DFT results

DFT (PBEsol) run on rhombohedral barium bismuthate finished: DOS within ~0.4 eV of EF = 0.077 states/eV per atom